DFT results

indium monotelluride (InTe) (No. 194) / r2SCAN+rVV10 / crystal density 5.60 g/cm³ / cohesive energy of the solid 3.01 eV atom⁻¹; vs lab value: InTe (tetragonal, I4/mcm): density 6.29 g/cm³
CaGa2Te4 (Cccm) / r2SCAN+rVV10 / crystal density 5.26 g/cm³ / decomposition energy (negative if stable) 22 meV per atom / cohesive energy of the solid 3.42 eV atom⁻¹
intermetallic Fe₅Al₈ (No. 217) / r2SCAN / crystal density 4.81 g/cm³ / decomposition energy (negative if stable) 46 meV per atom / cohesive energy of the solid 4.21 eV atom⁻¹ / N(EF) 0.39 per eV per atom
intermetallic PtZn₃ (No. 139) / r2SCAN / crystal density 11.66 g/cm³ / decomposition energy (negative if stable) -12 meV per atom / cohesive energy of the solid 2.96 eV atom⁻¹ / N(EF) 0.21 per eV per atom
intermetallic VW₈In (No. 129) / r2SCAN / crystal density 16.39 g/cm³ / decomposition energy (negative if stable) 37 meV per atom / cohesive energy of the solid 7.09 eV atom⁻¹ / N(EF) 0.37 per eV per atom
Gd₄Si₂O₇S₃ (No. 141) / r2SCAN / crystal density 6.19 g/cm³ / decomposition energy (negative if stable) -12 meV per atom / cohesive energy of the solid 6.52 eV atom⁻¹; vs lab value: density 6.21 g/cm³ (calculated from X-ray cell)
Ag₂AlF₅ (silver aluminum fluoride) (No. 71) / r2SCAN+rVV10 / crystal density 5.54 g/cm³ / decomposition energy (negative if stable) -5 meV per atom / cohesive energy of the solid 4.38 eV atom⁻¹
Ti₅GeC₂N₂ (No. 194) / r2SCAN / crystal density 5.46 g/cm³ / decomposition energy (negative if stable) -3 meV per atom / cohesive energy of the solid 6.56 eV atom⁻¹ / N(EF) 0.26 per eV per atom
Nb14BeAl6C7 (P63/m) / PBEsol / crystal density 6.49 g/cm³ / N(EF) 0.42 per eV per atom
Li₄MgSiTe₄I₂ (No. 21) / r2SCAN+rVV10 / crystal density 3.82 g/cm³ / decomposition energy (negative if stable) 30 meV per atom / cohesive energy of the solid 3.09 eV atom⁻¹
FeSiN2 (Pna21) / r2SCAN / crystal density 4.49 g/cm³ / decomposition energy (negative if stable) 75 meV per atom / cohesive energy of the solid 5.45 eV atom⁻¹
Na₃Er₄MgPd₂₄O₃₂ (No. 44) / r2SCAN / crystal density 8.37 g/cm³ / decomposition energy (negative if stable) 24 meV per atom / N(EF) 0.11 per eV per atom
Sr₂Bi₂O₅ (strontium bismuth oxide) (No. 147) / r2SCAN+rVV10 / crystal density 6.07 g/cm³ / decomposition energy (negative if stable) 118 meV per atom / cohesive energy of the solid 4.64 eV atom⁻¹; vs lab value: Sr2Bi2O5 (phase not stated): density 6.628 g/cm³ (from XRD lattice parameters)
TlRhO₂(OH)₂ (No. 4) / r2SCAN+rVV10 / crystal density 8.09 g/cm³ / decomposition energy (negative if stable) 17 meV per atom / cohesive energy of the solid 4.01 eV atom⁻¹
intermetallic Fe₃CoGa (No. 8) / r2SCAN / crystal density 8.23 g/cm³ / decomposition energy (negative if stable) 57 meV per atom / cohesive energy of the solid 4.43 eV atom⁻¹ / N(EF) 0.44 per eV per atom
Ti2TaAl9 (I4/mmm) / r2SCAN / crystal density 4.58 g/cm³ / decomposition energy (negative if stable) 4 meV per atom / N(EF) 0.26 per eV per atom
KMn₂Fe₈GaAs₄ (No. 83) / r2SCAN / crystal density 6.40 g/cm³ / decomposition energy (negative if stable) 110 meV per atom / cohesive energy of the solid 3.85 eV atom⁻¹ / N(EF) 0.42 per eV per atom
Sr₃Zn₂As₂S₂ (No. 15) / r2SCAN+rVV10 / crystal density 4.52 g/cm³ / decomposition energy (negative if stable) 140 meV per atom / cohesive energy of the solid 3.80 eV atom⁻¹
As₉S₇ (No. 1) / r2SCAN+rVV10 / crystal density 3.67 g/cm³ / decomposition energy (negative if stable) 20 meV per atom / cohesive energy of the solid 3.19 eV atom⁻¹
Ag₂₃Hg(AsO₄)₇(SO₄) (No. 5) / HSE06 / crystal density 6.45 g/cm³ / decomposition energy (negative if stable) 22 meV per atom
intermetallic CaIr (No. 141) / r2SCAN / crystal density 7.96 g/cm³ / decomposition energy (negative if stable) 70 meV per atom / cohesive energy of the solid 4.99 eV atom⁻¹ / N(EF) 0.30 per eV per atom
Sc4Cr5Re2O28 (P1) / r2SCAN+rVV10 / crystal density 3.38 g/cm³ / decomposition energy (negative if stable) 18 meV per atom / cohesive energy of the solid 5.66 eV atom⁻¹
Ca2Zr5N8 (C2/m) / r2SCAN / crystal density 5.22 g/cm³ / decomposition energy (negative if stable) 41 meV per atom / cohesive energy of the solid 6.47 eV atom⁻¹
Nb₂PdSe₆ (niobium palladium selenide) (No. 36) / r2SCAN+rVV10 / crystal density 6.22 g/cm³ / decomposition energy (negative if stable) 9 meV per atom / cohesive energy of the solid 4.60 eV atom⁻¹ / N(EF) 0.18 per eV per atom
intermetallic MgV₁₀Cu₇ (No. 12) / r2SCAN / crystal density 6.90 g/cm³ / decomposition energy (negative if stable) 43 meV per atom / cohesive energy of the solid 4.18 eV atom⁻¹ / N(EF) 0.68 per eV per atom
Ti₆Nb₂N₈Te (No. 65) / r2SCAN / crystal density 5.50 g/cm³ / cohesive energy of the solid 6.35 eV atom⁻¹ / N(EF) 0.425 per eV per atom
Zr3TlB5 (R-3m) / r2SCAN / crystal density 7.81 g/cm³ / decomposition energy (negative if stable) 30 meV per atom / cohesive energy of the solid 6.45 eV atom⁻¹ / N(EF) 0.24 per eV per atom
CsErS₂ (cesium erbium sulfide) (No. 194) / r2SCAN+rVV10 / crystal density 5.43 g/cm³ / decomposition energy (negative if stable) -88 meV per atom
PdTe₃ (palladium telluride) (No. 186) / r2SCAN+rVV10 / crystal density 7.51 g/cm³ / decomposition energy (negative if stable) 75 meV per atom / cohesive energy of the solid 3.18 eV atom⁻¹ / N(EF) 0.50 per eV per atom
Zn4In3Ga3As6Te4 (P1) / r2SCAN+rVV10 / crystal density 5.60 g/cm³ / decomposition energy (negative if stable) 38 meV per atom / cohesive energy of the solid 3.02 eV atom⁻¹
intermetallic NaLa₃Zn₄Sn₄ (No. 187) / PBEsol / crystal density 6.79 g/cm³ / decomposition energy (negative if stable) 26 meV per atom / N(EF) 0.46 per eV per atom
CsRbZn8Sb2Te6O32 (P2) / r2SCAN / crystal density 5.70 g/cm³ / decomposition energy (negative if stable) 51 meV per atom / cohesive energy of the solid 3.84 eV atom⁻¹